## NiPt(CN)₆ [Fm3̄m]
r²SCAN shifted to the HSE06 gap results
refractive index in the long-wavelength limit: 1.58
optical dielectric constant: 2.48
refractive index at 589 nm: 1.59
Abbe number: 49
direct absorption edge (α = 1 μm⁻¹): 6.13 eV
calculated absorption threshold measured from the band-gap energy: 0.02 eV

## La10Ge3Se7 [C2/m]
r²SCAN+rVV10 results
heat of formation: -1.97 eV/atom